Nb6TaC3N4 in Cm, point defect Cl(N) (site 4 of 4), on 1 of 12 sublattice sites
functional: r²SCAN
lattice constant a: 7.774 Å
unit cell dimension b: 3.014 Å
length of lattice vector c: 13.57 Å
mean dopant-site bond length (CN = 6): 2.403 Å
ΔV_atom/V_atom: 1.988 %

Ta3TiC2Sn2 in P3m1, (11-20) surface, 8.0 Å film
functional: r²SCAN
workfunction: 4.0 eV

delafossite AlCuO2 in R-3m, point defect Ag(Al), on 1 of 16 sublattice sites
functional: HSE06
lattice constant a: 2.880 Å
length of lattice vector c: 16.95 Å
mean dopant-site bond length (CN = 6): 2.120 Å
ΔV_atom/V_atom: 1.897 %

RbEuAsS3 in P21/c, neutral Eu vacancy, 24-atom cell
functional: PBEsol
mean outward relaxation of the nearest neighbours around the defect: 0.136 Å
largest atomic shift in the host crystal: 0.473 Å